DFT results

oxidation in aqueous solution of the Si-Si bond in Si(OH)-Si at a corner atom of a ten-silicon-atom cage capped with H, mimicking a (111) face, by H2O2 together with NH3, 3 extra explicit H2O, preassociated etchant at 1 mol/L, multistep oxidation by LC-ωPBE-D3(BJ)/SMD//B3LYP-D4 (remark: this method missed its lab check; rough, as its top isn't a saddle) → Gibbs energy of activation at 25 °C taken as the largest increase from the reactants or any preceding minimum 80.9 kJ mol⁻¹, log10 of the Eyring rate constant per bond (s⁻¹) at 25 °C and 1 M preassociated etchant -1.4
Ge-Ge bond of the germanium cluster model GeH2(GeH3)-GeH3 undergoing oxidation by H2O2 plus F⁻ in aqueous solution, one-step oxidation by 1 molar preassociated etchant with 3 added explicit waters by ωB97M-V/C-PCM//B3LYP-D4 (remark: this method missed its lab check; ωB97M-V's barriers for Ge and SiGe are far above those from measured etch rates) → Gibbs energy of activation at 25 °C taken as the largest increase from the reactants or any preceding minimum 161.2 kJ mol⁻¹, log10 of the Eyring rate constant per bond (s⁻¹) at 25 °C and 1 M preassociated etchant -15.5
the aqueous cleavage of the Si-O bond of Si(OSiH3)2(OCH3)-OSiH3 (a cluster model of SiO2) by H3PO4, 3 further explicit waters, etchant at 1 mol/L, an alternative to the lowest path found, associative path by r2SCAN-D4/SMD//B3LYP-D4 (remark: this method missed its lab check) → Gibbs energy of activation at 25 °C taken as the largest increase from the reactants or any preceding minimum 73.0 kJ mol⁻¹
aqueous cleavage of the Al-O bond of [Al(OH)3-OSi(OH)3]⁻ (a cluster model of a silicate of Al) by H2O2 (keeping its O-O bond), 3 additional explicit H₂O, etchant at 1 mol L⁻¹, path starting with binding of the new group at the metal center by ωB97M-V/C-PCM//B3LYP-D4 (remark: this method missed its lab check; the metal has fewer neighbors than in many solids, so may react far more easily than its film; the metal may hold too few waters; ωB97M-V's barriers on metals are below measured ones; forms with a further bridge, which can be much lower, were left out) → Gibbs energy of activation at 25 °C taken as the largest increase from the reactants or any preceding minimum 73.8 kJ mol⁻¹, per-bond log10 TST rate (rate in s⁻¹) for 1 M etchant at T = 25 °C -0.1
Ge–Si bond-breaking reaction in the etching of SiGe by aqueous HF2⁻ with NH4⁺, modeled by the Ge(SiH3)2(OH)-SiH3 cluster, alternative to the most favorable pathway found, direct with no intermediate adduct, 3 additional explicit H₂O, 1 M preformed etchant complex by ωB97M-V/C-PCM//B3LYP-D4 (remark: this method missed its lab check; ωB97M-V's barriers for Ge and SiGe are far above those from measured etch rates) → Gibbs energy of activation at 25 °C taken as the largest increase from the reactants or any preceding minimum 161.9 kJ mol⁻¹
aqueous-phase Si–H bond breaking induced by OH⁻ in the SiH(GeH3)F–H cluster representing SiGe, extra explicit waters: 3, etchant: 1 M, mechanism: associative by ωB97M-V/SMD//B3LYP-D4 (remark: this method missed its lab check; rough, as its top isn't a saddle) → Gibbs energy of activation at 25 °C taken as the largest increase from the reactants or any preceding minimum 44.6 kJ mol⁻¹, per-bond log10 TST rate (rate in s⁻¹) for 1 M etchant at T = 25 °C 5.0
the aqueous cleavage of the Si-O bond of SiF3-OSn(OH)3 (a cluster model of a silicate of Sn) by H3PO4, 3 further explicit waters, etchant at 1 mol/L, associative path by ωB97M-V/C-PCM//B3LYP-D4 (remark: this method missed its lab check; the metal has fewer neighbors than in many solids, so may react far more easily than its film; the metal may hold too few waters; forms with a further bridge, which can be much lower, were left out) → Gibbs energy of activation at 25 °C taken as the largest increase from the reactants or any preceding minimum 51.0 kJ mol⁻¹, per-bond log10 TST rate (rate in s⁻¹) for 1 M etchant at T = 25 °C 3.9
Si(OSiH3)(OH)2–CH3 + H3PO4 (aqueous Si–C cleavage, low-k organosilicate cluster model), explicit solvation by 3 extra waters, 1 molar etchant, direct channel, not via an adduct by ωB97M-V/SMD//B3LYP-D4 (remark: this method missed its lab check; a lower path may exist) → Gibbs energy of activation at 25 °C taken as the largest increase from the reactants or any preceding minimum 180.4 kJ mol⁻¹, per-bond log10 TST rate (rate in s⁻¹) for 1 M etchant at T = 25 °C -18.8, decimal logarithm of the second-order Eyring rate coefficient per bond in dm³ mol⁻¹ s⁻¹ at 25 °C and infinite dilution -18.8
oxidation of the Ge–H bond in the Ge cluster model GeH2(GeH3)-H by H2SO5 in aqueous solution, one-step oxidation by 1 molar preassociated etchant with 3 added explicit waters by r2SCAN-D4/SMD//B3LYP-D4 (remark: this method missed its lab check; B3LYP-D4 and ωB97M-V disagree, so the saddle may be misplaced; ωB97M-V's barriers for Ge and SiGe are far above those from measured etch rates) → Gibbs energy of activation at 25 °C taken as the largest increase from the reactants or any preceding minimum 61.7 kJ mol⁻¹, log10 of the Eyring rate constant per bond (s⁻¹) at 25 °C and 1 M preassociated etchant 2.0
aqueous Si-C bond scission in Si(OH)F2-CH3 (low-k OSG cluster model) by 2 HF, explicit solvation by 3 extra waters, 1 molar etchant in preassociated form, associative channel by r2SCAN-D4/SMD//B3LYP-D4 (remark: this method missed its lab check; B3LYP-D4 and ωB97M-V disagree, so the saddle may be misplaced) → Gibbs energy of activation at 25 °C taken as the largest increase from the reactants or any preceding minimum 126.0 kJ mol⁻¹, log10 of the Eyring rate constant per bond (s⁻¹) at 25 °C and 1 M preassociated etchant -9.3
the aqueous cleavage of the Si-N bond of Si(NH2)3-NH2 (a cluster model of silicon nitride) by HF, no further explicit waters, etchant at 1 mol/L, associative path by ωB97M-V/C-PCM//B3LYP-D4 (remark: this method missed its lab check; ωB97M-V's Si-N barriers are far below those from measured etch rates) → Gibbs energy of activation at 25 °C taken as the largest increase from the reactants or any preceding minimum 35.0 kJ mol⁻¹, per-bond log10 TST rate (rate in s⁻¹) for 1 M etchant at T = 25 °C 6.7
aqueous cleavage of the Ge-Si bond of Ge(OH)2-Si on an edge of a ten-atom cage cut from silicon and capped with H, as on a (100) face, with Si elsewhere (a cluster model of SiGe) by HF, 3 further explicit waters, etchant at 1 mol/L, a second alternative to the lowest path found, direct path with no adduct by r2SCAN-D4/SMD//B3LYP-D4 (remark: this method missed its lab check; ωB97M-V's barriers for Ge and SiGe are far above those from measured etch rates) → Gibbs energy of activation at 25 °C taken as the largest increase from the reactants or any preceding minimum 126.7 kJ mol⁻¹
breaking of the Si–O bond in the SiO2 model compound Si(OH)F2-OSi(OH)3 by HF combined with H3PO4 under aqueous conditions, associative alternative to the most favorable pathway found, 1 M etchant as a preformed complex, 3 added explicit waters by ωB97M-V/SMD//B3LYP-D4 (remark: this method missed its lab check) → Gibbs energy of activation at 25 °C taken as the largest increase from the reactants or any preceding minimum 39.7 kJ mol⁻¹
aqueous cleavage of the In-N bond of In(OH)2(H2O)-NHIn(OH)2(H2O) (a cluster model of InN) by H2O2 (keeping its O-O bond), 3 additional explicit H₂O, etchant at 1 mol L⁻¹, path starting with binding of the new group at the metal center by LC-ωPBE-D3(BJ)/SMD//B3LYP-D4 (remark: this method missed its lab check; the metal has fewer neighbors than in many solids, so may react far more easily than its film; the metal may hold too few waters; ωB97M-V's barriers on metals are below measured ones; forms with a further bridge, which can be much lower, were left out) → Gibbs energy of activation at 25 °C taken as the largest increase from the reactants or any preceding minimum 63.5 kJ mol⁻¹, per-bond log10 TST rate (rate in s⁻¹) for 1 M etchant at T = 25 °C 1.7
reaction in water of the OH⁻ anion with the silicon nitride model compound SiF3-N(SiH3)2 to break the Si–N bond, extra explicit waters: 2, etchant: 1 M, mechanism: associative by ωB97M-V/SMD//B3LYP-D4 (remark: this method missed its lab check; ωB97M-V's Si-N barriers are far below those from measured etch rates) → Gibbs energy of activation at 25 °C taken as the largest increase from the reactants or any preceding minimum 83.0 kJ mol⁻¹, per-bond log10 TST rate (rate in s⁻¹) for 1 M etchant at T = 25 °C -1.8
aqueous cleavage of the Si-C bond of SiH-CH2 at a corner of the cage Si4(CH2)6, whose other corners bear H (a cluster model of SiC) by HF, +3 explicit H2O, [etchant] = 1 mol/L, alternative to the lowest-barrier path, dissociative by ωB97M-V/C-PCM//B3LYP-D4 (remark: this method missed its lab check) → Gibbs energy of activation at 25 °C taken as the largest increase from the reactants or any preceding minimum 204.1 kJ mol⁻¹